1. cubic In2O3, pair made of nitrogen replacing oxygen and nitrogen replacing oxygen (N_O–N_O), charge +3, spin 1/2, about C1 symmetry, nucleus: In with 5 O at 2.09 to 2.20 Å and 1 N at 2.45 Å, 3.25 Å from the atom with the most spin: r2SCAN on HSE06 geometries quadrupolar coupling constant C_Q of ¹¹⁵In 161 MHz, spin-up minus spin-down electron count in the atom's Voronoi cell 0.026 electrons
2. InGaZnO4 (space group P2/m), N on O's site, Ga and Zn ordered in rows, charge 0, spin 1/2, on the O site with 2 Ga and 2 Zn at a mean 2.03 Å, about Cs symmetry, nucleus: In with 6 O at 2.14 to 2.22 Å, 3.22 Å from the atom with the most spin: HSE06 quadrupolar coupling constant C_Q of ¹¹⁵In 152 MHz, EFG asymmetry (V_xx − V_yy)/V_zz 0.87, spin-up minus spin-down electron count in the atom's Voronoi cell -0.001 electrons, s-orbital spin population in the atom's PAW sphere -0.001 electrons, site-projected net spin of p character (PAW sphere) -0.001 electrons